First-principles data

1. Si-I, sulfur-sulfur pair (S$_{Si}$–S$_{Si}$), charge +1, spin 1/2, about D3d symmetry, nucleus: Si with 4 Si at 2.35 to 2.36 Å, 3.86 Å from the atom with the most spin, mean of 6 alike: PBEsol on HSE06 geometries (remark: probably depends on the cell's size; sensitive to the k-mesh; the isotropic part lacks core polarization) Si-29 contact hyperfine constant -13.0 MHz, anisotropic ²⁹Si hyperfine constant b (A∥ = a + 2b) -0.29 MHz